DFT results

Compound & Space group & Functional & Remark & Excess enthalpy over a mechanical mixture of P321 Li$_2$SnF$_6$ and P321 Li$_2$SiF$_6$ [meV atom⁻¹] \\
\hline
Li6Sn2SiF18 & P3 & r2SCAN0 & doubtful: it includes the strain energy of another functional's geometry & 6.350 \\